Computed values

formula; space group; functional; remark; calculated bandgap energy [eV]
NaInCl4; C2/m; HSE06 hybrid DFT; -; 4.5
KTaWO6; Ima2, No. 46; r2SCAN meta-GGA; -; 3.7
Cu9In11Se20; I-4; HSE06 hybrid DFT; -; 0.3
CdInF5; C2/c, No. 15; an optimally tuned hybrid with spin-orbit coupling; -; 8.3
HgZn3O4; Pmn21; DD-RSH-CAM with spin-orbit coupling; -; 1.7
Pr7CrNb8O32; C2, No. 5; HSE06 hybrid DFT; 4f levels left out; 4.1
Ca3SnSe4; Cmmm; HSE06 hybrid DFT; -; 2.4
δ′-SrSiO3; P21/c; DD-r2SCANH with spin-orbit coupling; -; 8.6